First-principles data

## orthorhombic silver aluminum fluoride Ag2AlF5 (Immm, #71)
AM05 results
mh* (harmonic average over directions): 5.186 m_e

## rhombohedral sodium lanthanum iron oxide NaLa2FeO6 (R-3, #148), neutral La vacancy, 30-atom cell
r²SCAN+rVV10 results
net spin magnetisation per cell: 12 μB
maximum site-projected spin moment: 2.461 μB